Simulation summary

r²SCAN+SOC gives conduction electrons in TlIn3F10 (Pmma) a Seebeck coefficient at 600 K (doping 1e+18 per cm³) of -625 μV/K, a Seebeck coefficient at 600 K (doping 1e+19 per cm³) of -427 μV/K, a Seebeck coefficient at 600 K (doping 1e+20 per cm³) of -233 μV/K and a Seebeck coefficient at 600 K (doping 1e+21 per cm³) of -66 μV/K. DFT (r2SCAN) gives SrLa5F17 (P1) an electronic permittivity of 2.63, an ionic permittivity of 11.4, a refractive index of 1.62, a birefringence of 0.009, a reflectance below the gap of 0.056 and an electronic polarisability of 27.7 Å³ per formula unit. r²SCAN+U and HSE06 gives SrMnIrO6 (P312) (remark: signs depend on the cell's orientation) a piezoelectric strain coefficient (d14) of -4.3 pC/N and a piezoelectric strain coefficient (d22) of 0.1 pC/N. r²SCAN+SOC gives C7H9N2NaO6 (P-1) (remark: The undoped crystal's own electrons and holes change the coefficient by 10 μV/K or more up to 10¹⁸ per cm³ at 900 K, and the second set's often at heavier doping and lower temperature too. Those values hang on the gap, and on giving electrons and holes the same relaxation time. r2SCAN usually makes a gap too narrow. HSE06 gives these bands a gap of 2.17 eV; The holes are so heavy that they may hop rather than move in bands, which the calculation assumes) a undoped conductivity over relaxation time (900 K) of 0.0015 ×10¹⁸ per Ω m s. DFT (r2SCAN) gives MgGaON (Pca21) a rms displacement along one axis at 0 K (Mg) of 0.049 Å, a rms displacement along one axis at 0 K (Ga) of 0.036 Å, a rms displacement along one axis at 0 K (O) of 0.053 Å and a rms displacement along one axis at 0 K (N) of 0.050 Å. DFT (r2SCAN) predicts that NaLa2OsO6 (P21/c) has a computed band gap of 1.36 eV. DFT (r2SCAN) predicts that ZrPd2 (I4/mmm) has a plasma energy of 4.5 eV, a root mean square Fermi speed of 0.48 ×10⁶ m/s, a states of both spins at Fermi level of 0.58 per eV per atom, an electron phonon coupling lambda of 0.30, a transport electron phonon coupling of 0.28 and a phonon energy below which half of the transport coupling lies of 13 meV. DFT (r2SCAN) gives MnPd2 (Pnma) (at a temperature of 300 K) (remark: metallic, and in good metals electrons carry most of the heat; the lattice part leaves out scattering by electrons, so may be too high) a lattice thermal conductivity of 4.2 W/(m K), an isotopically pure lattice thermal conductivity of 4.3 W/(m K), a lattice thermal conductivity in 100 nm grains of 3.5 W/(m K), a lattice thermal diffusivity of 1.6 mm²/s, an isochoric heat capacity of 2.66 MJ/(m³ K) and a heat capacity weighted anharmonic linewidth percent of frequency of 1.6.